Calculated properties

Compound & Space group & Case & Method & Remark & Result \\
\hline
GeI₂La₂ & P3̄m1 & two-dimensional (2D) nanosheet, 3 monolayers & r²SCAN+D3(BJ) & - & cleavage energy 0.21 J/m² \\
GeTe₄Y₅ & - & (001)-oriented film, thickness ~9 Å, Sc replacing the outermost Y atoms & GGA-PBEsol & - & WF 3.53 eV \\
BeCd₄Te₅ & I4̄ & thallium-on-cadmium substitution (TlCd), substitution level 1/12 & DD-RSH-CAM & - & calculated largest energy gap near the Fermi level 0.777 eV; net μ_spin per cell 1 Bohr magnetons; largest local spin magnetic moment μ_spin 0.159 Bohr magnetons \\
As₂Fe₂SeTe & P1̄ & - & HSE06 & - & formation energy from the elements -0.03 eV/atom \\
AlAs₂In₂P & P3m1 & neutral indium-on-arsenic antisite defect (InAs) (site 2 of 4), 48 atoms/cell & LDA & - & largest local spin magnetic moment μ_spin 0.000 Bohr magnetons \\
As₃Ga₂In & Pmm2 & beryllium-on-gallium substitution (BeGa) (site 1 of 3), substitution level 1/8 & HSE06 & - & calculated largest energy gap near the Fermi level 0.995 eV; calculated HOMO-LUMO energy gap ΔE_HL 0.000 eV \\
Sr4CaCdN2Bi2 & P4/mmm & - & HSE06 & - & formation energy from the elements -0.82 eV/atom \\
CsMnF4 & P4/n & Cd substituting for Mn, 1 in 4 & r²SCAN & - & net μ_spin per cell 11 Bohr magnetons; largest local spin magnetic moment μ_spin 3.329 Bohr magnetons \\
GaP & - & palladium-on-gallium substitution (PdGa), substitution level 1/27 & rSCAN & doubtful: the moment doesn't fit the electron count, so bands are partly filled on this k-mesh & net μ_spin per cell 1.249 Bohr magnetons; largest local spin magnetic moment μ_spin 0.336 Bohr magnetons \\
Al₃Cu₂Sr & Cmcm & neutral native copper interstitial (Cuᵢ), 24-atom supercell, referenced to the pure elements & r²SCAN+SOC & doubtful: it includes the strain energy of another functional's geometry & E_form 1.68 eV \\
C40 CrSi₂ & P6₂22 & ruthenium-on-silicon substitution (RuSi), substitution level 1/18 & LDA & doubtful: it includes the strain energy of another functional's geometry & ΔE_sub 2.26 eV \\
Ba2Ge2AsP3 & C2 & - & r²SCAN & - & bulk modulus K 49 GPa \\
Al2MoO6 & P42/mnm & Ta substituting for Mo, 1 in 4 & mBJ & - & calculated largest energy gap near the Fermi level 1.716 eV; calculated HOMO-LUMO energy gap ΔE_HL 0.000 eV \\
I₂OTa & C2/m & two-dimensional (2D) nanosheet, 1-layer & rVV10 & - & E_vac − E_VBM 5.14 eV \\
Ge₄Si₃ & Cm & - & r²SCAN & - & calculated largest energy gap near the Fermi level 0.728 eV; calculated HOMO-LUMO energy gap ΔE_HL 0.728 eV \\
(010) AlF₆In₂ surface & C2/m & 10.8 Å thick & SG4 & doubtful & WF 5.48 eV \\
Pd₃Se₂Te₈Ti₂ & P3m1 & zirconium-on-titanium substitution (ZrTi) (next to 3 Se and 3 Te), substitution level 1/6 & HSE06+D3(BJ) & - & ΔE_sub -0.93 eV \\
open-framework Si (Si24) & Cmcm & substitutional silver dopant (AgSi) (site 1 of 3), doped with 8.33% silver & r²SCAN & - & lattice parameter a 3.779 Å; b 10.56 Å; unit-cell parameter c 13.18 Å; mean dopant-site bond length (CN = 4) 2.552 Å; volumetric strain based on volume per atom 0.764 % \\
CoFe₉MnPt & P4mm & silver-on-iron substitution (AgFe) (site 2 of 6), substitution level 1/18 & r²SCAN+rVV10 & - & N(E) within ~0.4 eV of E_F 0.594 states/eV per atom; spin polarization ratio near the Fermi energy -54.18 %; largest local spin magnetic moment μ_spin 3.433 Bohr magnetons \\
ClLiO₂ & - & sulfur-on-chlorine substitution (SCl) in a sheet, substitution level 1/8 & r²SCAN & doubtful & electron affinity 2.77 eV \\
Sr5CaZn4 & P4/mmm & (110) surface, 10.9 Å film & MS-PBEl & doubtful: it includes the strain energy of another functional's geometry & specific surface energy 0.50 J/m² \\
Pd3Au4Cu & C2/m & (010) surface, 8.0 Å film & HISS & doubtful: it includes the strain energy of another functional's geometry & specific surface energy 1.25 J/m² \\
HfSnO4 & Pmmm & - & r²SCAN & - & lattice parameter a 3.206 Å; b 6.795 Å; unit-cell parameter c 6.802 Å \\
Nb4O5 & P42/nmc & (001) surface, 7.2 Å film & SG4 & doubtful: it includes the strain energy of another functional's geometry & specific surface energy 2.11 J/m² \\